Simulation summary

amorphous multicomponent oxide with In, Ga and Zn cations in a mole ratio of 2:1:2, metal atom (of those within 4 Å) whose 1s level changes most at an O vacancy (charge +2) / r2SCAN ΔSCF (remark: not checked against measurements; a learned potential made the glass; some sites include a lasting rearrangement of the glass) / 1-sigma scatter of the Ga 2p core-electron binding energy shift (ΔCEBE) across 4 sites where the atom concerned is gallium: 0.18 eV / 1-sigma scatter of the In 3d core-electron binding energy shift (ΔCEBE) across 15 sites where the atom concerned is indium: 0.25 eV / 1-sigma scatter of the Zn 2p core-electron binding energy shift (ΔCEBE) across 12 sites where the atom concerned is zinc: 0.54 eV
oxygen-vacancy–hydrogen complex near the interface of o-Hf0.5Zr0.5O2(100) grown on a-Al2O3, in the amorphous Al2O3, 0.0 Å away from interface 1 / HSE (remark: one site in one model) / total spin moment in charge state +1: 0.00 μB / distance from the H atom to its nearest bonded neighbor, Hf, in the +1 charge state: 1.990 Å / intrinsic atomic orbital (IAO) partial charge of H in charge state +1: -0.29 e
GaN(10-10), with one NH2 on each top Ga and one H on each top N, after replacing 1.0 NH2 per nm² by Br, reaction NH2(surface) + 1/2 Br2(g) → Br(surface) + 1/2 N2(g) + H2(g), 0.99 nm² cell / RPBE//r2SCAN+rVV10 (remark: not checked against measurements) / average ΔE of reaction over the coverage range from zero to the present coverage: -0.75 eV
third transition state in the aqueous cleavage of the Si-Si bond of SiH(OSiH3)2-SiH3 (a cluster model of silicon's native oxide) by NH2O⁻, 3 further explicit waters, etchant at 1 mol/L, associative path; at this point: H transfer / B3LYP-D4/C-PCM / Si(central)–Si(leaving) bond length: 4.147 Å / absolute value of the imaginary frequency: 1347 cm^-1
the aqueous cleavage of the Si-Ge bond of Si(GeH3)(SiH3)(OH)-GeH3 (a cluster model of SiGe) by F⁻, 3 further explicit waters, etchant at 1 mol/L, associative path / LC-ωPBE-D3(BJ)/SMD//B3LYP-D4 (remark: this method missed its lab check; no saddle was found, so a constrained structure stands in for it) / ΔG of TS2 vs. separated reactants (Si–Ge cleavage, 25 °C): 70.3 kJ mol⁻¹
B on Si's site near the interface of SiO2 on Si(001) (model 3), 1.5 Å into the amorphous SiO2 from interface 2, at a site bonded to 4 O, Fermi level at the VBM of Si, against α-rhombohedral B and Si / r²SCAN (remark: one site in one model; not checked against measurements) / ΔHf (q = -1): 2.62 eV
WC bicrystal containing the (33-62) twin boundary / r2SCAN + Landauer transport (remark: this method missed its lab check on pure metals' clean boundaries) / specific resistance: 13.3 fΩ m² / 1 − T̄ (T̄ = mean electron transmission probability): 78.4 % / Landauer–Büttiker conductance per unit area: 0.05899 ×10¹⁵ S/m²
amorphous In-Ga-Zn oxide (In:Ga:Zn = 3:1:1), O atom (bonded to 1 In and 3 Zn; 3.93 Å from the defect) at an O vacancy with one H 3.6 Å away (charge -1; as H on metal; the missing O was bonded to 2 In and 1 Zn; the metals nearest to the vacant site are In at 1.6 Å, In at 2.1 Å, In at 2.2 Å, Zn at 2.6 Å and Zn at 3.1 Å) / r²SCAN (remark: such values missed their lab check; a learned potential made the glass; it may ionize in a larger cell; metals trap two of the electrons, and in HSE06 such forms are almost never as stable as charge +1; the sign means little, as η is near 1) / ¹⁷O C_Q: 2.41 MHz / electric field gradient asymmetry parameter: 0.97
uncovered (110) face of molybdenum, Cl atom (bonded to W) of intact adsorbed WOCl4, surface concentration Γ = 0.89 nm⁻² / r2SCAN ΔSCF on r2SCAN+rVV10 geometries (remark: its lab check passed, but had no case like this; partly dissociated, with a bond stretched by over 18%; at best metastable, as a reacted form is lower; a charge-transfer final state, so the main line may lie higher) / Cl 2p3/2 core-level binding energy relative to EF (calibrated against one experimental peak): 197.73 eV
amorphous InGaZnO4 (cooled at 3 K/ps), O atom (neighbours In at 2.03 Å (which has 5 O), In at 2.13 Å (5 O), In at 2.20 Å (6 O); 2.76 Å from the defect) at an O vacancy (charge +2; the missing O was bonded to 1 In and 1 Ga; nearest metals In at 2.3 Å, Zn at 2.9 Å, Ga at 3.1 Å, In at 3.2 Å and In at 3.3 Å), 1 eV broadening, energy scale calibrated to ZnO's measured peak / r2SCAN with half a core hole (remark: not checked against measurements; a learned potential made the glass; includes a lasting rearrangement of the glass) / O K-edge XANES peak height (absolute cross section, peak 1 of 4): 0.94 Mb / O K-edge XAS intensity at the top of peak 2 of 4 (as a cross section): 0.74 Mb / maximum cross-section of the 3rd of 4 peaks in the O K-edge absorption spectrum: 0.92 Mb / peak absorption cross section σ_peak at the oxygen K edge (4th peak out of 4): 0.44 Mb
cadmium telluride, Re(Cd), N↑ − N↓ equivalent to 4 μB at q = +1 and 5 μB at q = 0, higher-lying local minimum at q = +1 / HISS + one-dimensional multiphonon theory with HSE06 coupling (remark: from an extrapolated curve; such values missed their lab check badly, and real capture can be far faster) / direct non-radiative multiphonon capture cross-section for holes at room temperature, defect initially in charge state 0: 5.3e-15 cm²
HfZrO4 in Pc, N on O's site next to Y on Zr's site, an ordered alloy, in its lowest form at each charge / DD-r2SCAN (remark: not checked against measurements) / (+/0) CTL above the VBM: 2.39 eV / pressure coefficient of ε(+1/0) − EV: -8 meV/GPa / pressure coefficient of the energy separation from the (+1/0) level up to the CBM: 21 meV/GPa
zinc-blende AlAs in F-43m, interstitial B, charge +1 / r2SCAN + T-matrix (remark: not checked against measurements; the defect's scattering is probably a little low; a charged defect's resonance can depend on the cell's size) / frequency of the lowest phonon-scattering resonance, sharp or broad, determined from scattering phase shifts: 2.0 THz
Ru(0001)-(2×2) with 0.25 ML of O in hcp sites, C atom (bonded to 3 H and C; one of 12 alike) of intact adsorbed Hf(OtBu)4, surface concentration Γ = 0.57 nm⁻² / r2SCAN ΔSCF on r2SCAN+rVV10 geometries (remark: its lab check passed, but had no case like this; a bond of the surface opens) / C 1s core-level binding energy relative to EF (calibrated against one experimental peak): 284.64 eV
Al2O3/GaN(0001) stack, Al atom (bonded to 4 O at 1.66 to 1.92 Å; 2.3 Å from the defect's centre; 4.2 Å into the amorphous Al2O3 from the interface at the N face (000-1) of GaN) at interstitial H (charge +1; 2.1 Å into the amorphous Al2O3 from the interface at the N face (000-1) of GaN) in a stack / r2SCAN ΔSCF on HSE06 geometries (remark: atoms' shifts narrowly missed their lab check; one small model of the interface; the glass has partly ordered; includes a wider rearrangement of the stack; the frozen core made Al's shifts 12% off in test molecules) / Al 2p chemical shift relative to the same atom in the absence of the defect: 0.48 eV
a-SiO2 (4.1 OH/nm²), Hf atom (bonded to 4 O, and to O of the surface) of intact adsorbed Hf(OiPr)4, surface concentration Γ = 0.34 nm⁻² / r2SCAN on r2SCAN+rVV10 geometries (remark: one small patch, and a learned potential made the glass; the surface is metastable, as it has a lower form; at best metastable, as a reacted form is lower) / ground-state QTAIM charge of Hf: 2.56 e / final-state Bader charge of Hf, including the core-hole charge: 2.70 e / gain in QTAIM electron population of the adsorbate due to the core hole (exaggerates the charge transfer): 0.09
H3PO4-promoted aqueous hydrolysis of the Si–H bond in a Si(SiH3)(OH)2-H cluster representing silicon, 3 additional explicit water molecules, 1 M etchant, associative mechanism / r2SCAN-D4/SMD//B3LYP-D4 (remark: this method missed its lab check) / G(reactant complex) − G(separated reactants) at 25 °C: 4.3 kJ mol⁻¹ / G_rel of the intermediate (adduct, 25 °C, separated reactants as reference): 73.3 kJ mol⁻¹ / free energy of the Si–H cleavage/H-transfer transition state TS2 at 25 °C relative to the reactants at infinite separation: 65.4 kJ mol⁻¹ / ΔGPC relative to isolated reactants (T = 25 °C): -79.2 kJ mol⁻¹
amorphous oxide of In and Ga in the atomic ratio 1:1, O atom (bonded to 1 In and 2 Ga at 1.85 to 2.20 Å), pristine, quenched model 8 / r2SCAN with semicore states (remark: such values missed their lab check; a learned potential made the glass) / ¹⁷O C_Q: 5.65 MHz
Ru-doped Σ7 (321)[-111] symmetric tilt grain boundary in fcc Ir, solute swapped for an Ir atom 2.0 Å from the plane of the boundary, one per 0.83 nm² of boundary area / r²SCAN (remark: this method missed its lab check) / solute segregation energy, referenced to a substitutional site in bulk Ir (negative values favour segregation): 0.04 eV
the aqueous oxidation of the Si-Ge bond of SiH(OH)2-GeH3 (a cluster model of SiGe) by ClO⁻, 3 further explicit waters, etchant at 1 mol/L, an alternative to the lowest path found, one-step oxidation / LC-ωPBE-D3(BJ)/SMD//B3LYP-D4 (remark: this method missed its lab check; only the oxidant's O transfer was searched, and its Cl transfer may be much faster; ωB97M-V's barriers for Ge and SiGe are far above those from measured etch rates) / ΔG‡(25 °C, largest rise from reactants or any earlier minimum): 45.0 kJ mol⁻¹
TiSi2 in Cmcm, Hf migration by the vacancy mechanism, on Ti's site, paired with a vacancy of Ti, axes a < c < b / PBEsol on r2SCAN geometries (remark: not checked against measurements) / solute–vacancy binding energy (positive = attractive): 0.05 eV
indium nitride, Zr(In), charge state +1 / HSE / minimum principal value of the onsite force-constant tensor Φii of the zirconium atom: 22.0 eV/Å² / Zr self-force constant in the principal direction of intermediate stiffness: 24.2 eV/Å² / largest eigenvalue of the on-site force-constant matrix of Zr: 24.2 eV/Å²
amorphous multicomponent oxide with In, Ga and Zn cations in a mole ratio of 1:3:6, O atom (bonded to 2 Ga and 1 Zn; 3.24 Å from the defect) at interstitial H (charge -1; as a hydroxyl; nearest metals Zn at 2.4 Å, In at 2.6 Å, Ga at 2.6 Å, Ga at 2.6 Å and Zn at 2.7 Å) / r²SCAN (remark: not checked against measurements; a learned potential made the glass; metals trap two of the electrons, and in HSE06 such forms are almost never as stable as charge +1; without the cell's charged background, about 0.2 eV higher per unit of positive charge; with the core hole its sign may differ) / O 1s binding energy shift in the initial-state approximation, relative to the O mean in the pristine film: 0.19 eV / initial-state O 1s core-level binding energy shift relative to the same atom in the defect-free structure: -0.26 eV
RuTi in Pm-3m, Sb migration by the vacancy mechanism, on Ti's site, paired with a vacancy of Ti / optB86b-vdW on r2SCAN geometries (remark: not checked against measurements; activation energies built on it missed their lab check) / barrier to long-range 3D migration: 2.69 eV / highest saddle-point energy for solute jumps, relative to the most stable solute–vacancy pair: 2.61 eV